First-principles data

| Compound | Space group | Method | Result |
|---|---|---|---|
| GaTeCl | Pnnm | r²SCAN, of the electrons alone, at long wavelengths | birefringence Δn 0.517; refr. index 2.364 |
| Li2O2 | P-62m | r²SCAN | static k value 8 |
| Na2AuAs | Cmcm | an independent-particle absorption spectrum (r²SCAN, shifted to HSE06's gap) | absorption onset (α = 1 μm⁻¹) 1.04 eV; high-frequency dielectric constant ε_∞ in the independent-particle approximation 12.32; zero-frequency birefringence at the independent-particle level 1.622; independent-particle refractive index in the long-wavelength limit 3.51; polarization anisotropy of the absorption onset 0.60 eV; calculated absorption onset offset E_onset − E_g 0.24 eV |
| CsPb2Ta3O10 | P4/mmm | r²SCAN | minimum energy separation to the next conduction band for states near the CBM 0.21 eV; smallest energy separation to the next band among states near the valence band maximum 0.11 eV |